Computed values

The reaction HfCl4 → HfCl4* (between the inhibitors) at a full inhibitor layer of pinacolborane (bound by HBpin + H* → BC6H12O2* + H2; 3.3 per nm²), less one molecule per cell, on non-crystalline HfO$_{2}$ with 6.7 surface OH groups per square nanometer (1.19 nm² of surface per supercell) was studied in r²SCAN+rVV10 (remark: not checked against measurements; one patch of a glass that a learned potential made), where its reaction energy with the products still adsorbed, referenced to the separated reactants equals -1.90 eV.